- Si(100)-(2×1), with one Cl on each dimer atom, etch step (*Ge)2(*GeCl)SiCl + Cl(g) → (*Ge)2SiCl2 + *GeCl• (Cl• breaking the Si-Ge dimer bond, from the Si side; Ge in place of three of the site's Si neighbours), 1.18 nm² cell: r2SCAN+rVV10 (remark: other bonds change too) length of the Si–Cl bond formed in the reaction, in the product geometry 2.06 Å